HfPt2Au, (110) film, about 12 Å thick by mBEEF -> average DOS within approximately ±0.2 eV of the Fermi level 0.335 states/eV per atom
SrPd2ZnAl (I-4m2) by OFR2 (remark: doubtful: it includes the strain energy of another functional's geometry) -> E_f -0.61 eV/atom